Simulation summary

Within r²SCAN+rVV10, a tetragonal BaTiO3(001) thin film (space group P4mm) with iron (001) top and bottom electrodes shorted together (16 cation planes thick, ending in TiO2 below and BaO above, bcc Fe strained to fit the film, abrupt single-domain model, polarized away from the top interface, reached by spontaneous reversal from the opposite polarity, planes counted from the interface that the polarization points away from) (remark: not checked against measurements) is found to have a layer-projected DOS at the Fermi energy, cation layer 13 of 0.0013 per eV per cation, a layer-projected DOS at the Fermi energy, cation layer 14 of 0.068 per eV per cation, a layer-projected DOS at the Fermi energy, cation layer 15 of 0.0028 per eV per cation and a layer-projected DOS at the Fermi energy, cation layer 16 of 0.19 per eV per cation.